{"compound": "Al5Ge", "space_group": "Cmmm", "system": "neutral V_Ge defect, 36-site supercell", "method": "DFT-r2SCAN", "average outward displacement of the defect's nearest neighbors [Å]": -0.068, "largest displacement magnitude among host-lattice atoms [Å]": 0.126}
{"compound": "(010)-oriented CaPtGa2 surface", "space_group": "Cmcm", "system": "film 15.1 angstroms in thickness", "method": "DFT-r2SCAN", "density of states within about 0.2 eV of the Fermi energy [states/eV per atom]": 0.510}